formula; space group; case; functional; remark; surface energy per unit area [J/m²]
N2 V1 Y1; P63/mmc, No. 194; (11-20) surface, film thickness 7.7 Å; PBEsol; doubtful; 2.27